Computed values

| Formula | Case | Method | Remark | Result |
|---|---|---|---|---|
| InGaZnO₄ (amorphous, surface OH: 6.9 nm⁻²) | band of the bend of OH bonded to two Zn (mixed with the Ga-O stretch of OH bonded to Ga; the 3rd highest in wavenumber of 3 such; one mode per cell), computational cell 1.2 nm² in area | r2SCAN+rVV10 | one small patch, and a learned potential made the glass | assigned motion's contribution to the vibrational band 52 % |
| α-cristobalite SiO2(101) with 4.9 single silanols per nm² | Cl atom (bonded to B) of intact adsorbed BCl3, coverage 0.61 per nm² | PBEsol ΔSCF on r2SCAN+rVV10 geometries | not checked against measurements | Cl 2p3/2 binding energy shift relative to Cl bonded to B in gas-phase BCl₃ -2.07 eV |
| the reaction CH3N(CH)CH2* → CH3N(CH)CH* + H* on Mo(110) | - | r2SCAN+rVV10//rev-vdW-DF2 | not checked against measurements | reaction energy E_rxn, non-interacting separate adsorbates -0.41 eV |
| Si(100)-(2×1) slab fully F-capped at the dimers, one F per dimer atom | etch step F2(g) → F (on a further Si and a further Si) + F (on a further Si), with the surface's Si-Si parted (the first reaction of F2 near the Si-Ge back bond of (*Ge)SiF3; once the site has reacted with 2 F2; Ge in place of two of the site's Si neighbours), periodic surface cell, 1.18 nm² in area | transition-state theory on HSE06-D3(BJ)//r2SCAN+rVV10 | r2SCAN+rVV10 missed its lab check on barriers; another bond may react more easily; the saddle may be that of another motion | log10 r (r in s⁻¹ per free site) from the gas phase at 1 Torr, 25 °C 1.4; log10 r (r in s⁻¹ per free site) from the gas phase at 1 Torr, 250 °C 2.2; log10 r (r in s⁻¹ per free site) from the gas phase at 1 Torr, 600 °C 2.8 |
| ZrO₂ with the monoclinic P21/c structure and dual cation substitution by La (12.5%) and Ta (12.5%) | fully relaxed, single Zr₂₄La₄Ta₄O₆₄ SQS | DFT (PBEsol) | not checked against measurements | mean high-frequency relative permittivity 5.38 |
| Si₀.₅Ge₀.₅(100) with coadsorbed OH (on every dimer Si) and H (on every dimer Ge) in an alternating-side pattern along the row | etch step (*Ge)(*GeH)(*Si)Si(OH) + HF(g) → (*Ge)(*Si)SiF(OH) + *GeH2 (HF breaking the Si-Ge dimer bond), attack on the 2.46 Å bond of Si, initial distances to O, Si, Ge and Ge of 1.66, 2.36, 2.40 and 2.46 Å respectively, 1.22 nm² slab cell | r2SCAN+rVV10 | one random arrangement of the alloy | Si-F distance at the transition state (a bond that the reaction forms) 2.17 Å; Ge-H distance at the transition state (a bond that the reaction forms) 2.04 Å; fluorine–hydrogen separation in the transition state for the bond that breaks 1.02 angstrom; silicon–germanium separation in the transition state for the bond that breaks 3.16 angstrom; lower bound for the imaginary wavenumber at the transition state 241 1/cm |
| bare Ru(0001) slab | reaction HfCp(NMe2)3 → Hf(C5H5)(NMe2)2* + NMe2* (HfCp(NMe2)3 = (cyclopentadienyl)tris(dimethylamido)hafnium) at a full inhibitor layer of HCOOH (bound by HCOOH → CHO2* + ½ H2; 7.6 per nm²), in-plane cell area 1.57 nm², pressure of the gas 10 Pa | transition-state theory on optB88-vdW//r2SCAN+rVV10 | not checked against measurements; a structure isn't fully relaxed; from a constrained structure, not a true saddle; its electronic state is in doubt; the final products' energy is unknown; the inhibitors move aside, over an unknown barrier; with estimated vibrations | common logarithm of the net per-site reaction rate in s⁻¹ at 150 °C, competition from other reactions ignored -54.7; common logarithm of the net per-site reaction rate in s⁻¹ at 250 °C, competition from other reactions ignored -45.6; common logarithm of the net per-site reaction rate in s⁻¹ at 350 °C, competition from other reactions ignored -39.4 |
| m-HfO₂ | arsenic-on-oxygen substitution (AsO), charge 0, spin 1/2, on the O site with 3 Hf at a mean 2.08 Å, about C1 symmetry, nucleus: Hf with 6 O at 2.02 to 2.24 Å and 1 As at 2.79 Å, 2.79 Å from the atom with the most spin | HSE06 hybrid DFT | this charge is never the stable one; the isotropic part lacks core polarization | A_iso(¹⁷⁷Hf) 25.4 MHz; dipolar ¹⁷⁷Hf hyperfine coupling constant T (A∥ = a_iso + 2T) 2.86 MHz |